C6F4I2 (P2_1/c), biaxial ε_∥ = -1%, (001) plane
functional: r²SCAN+rVV10+SOC
CBM effective mass: 0.75 m0

Li2Ba2PBi (P-6m2)
functional: r2SCAN
remark: doubtful
CBM effective mass: 0.40 m0

CaO6Br2 (C2/c)
functional: TPSS
remark: doubtful
CBM effective mass: 1.16 m0

Pb7Se3Te4 (R-3m), -1.6% uniaxial strain along [0001]
functional: PBEsol
CBM effective mass: 0.12 m0

BeAu2SiTeSe3 (P1)
functional: BEEF-vdW
CBM effective mass: 0.15 m0

In2Ti2O7 (indium titanium oxide) (C2/m)
functional: HLE17
remark: doubtful
CBM effective mass: 1.75 m0

Ba4YSbS8 (Cmmm)
functional: TASK
remark: doubtful
CBM effective mass: 0.67 m0

CB4Cl6O (R3m)
functional: LDA
remark: doubtful
CBM effective mass: 1.90 m0

GeSbF5 (P1)
functional: vdW-DF-C09
remark: doubtful
CBM effective mass: 1.31 m0

ordered BaAl0.5Ga0.5SnH (P3m1), +2.25% uniaxial deformation along [0001], cell otherwise fixed
functional: PBEsol
CBM effective mass: 0.07 m0

TlInF6 (R-3)
functional: PBEsol
CBM effective mass: 0.52 m0

Cd2HfZrN4 (P2/m), on the lattice of Mg2HfZrN4
functional: HSE06
remark: doubtful
CBM effective mass: 0.86 m0

CuAlTe2 (I-42d), +3% biaxial strain in the (001) plane
functional: HSE06
CBM effective mass: 0.14 m0

Pb5Ge3O8 (Cm)
functional: PBEsol
CBM effective mass: 0.40 m0

krypton (Fm-3m)
functional: HSE06+D3
CBM effective mass: 0.52 m0
observed: Kr (solid, Fm-3m): electron mass = 0.5 m_e (from Wannier series of methyl iodide impurity, impurity absorption spectra)

Sc2Hg3Sb4 (scandium mercury antimonide) (P-43m), [110] axis strained uniaxially by +1.2%
functional: vdW-DF2
CBM effective mass: 0.40 m0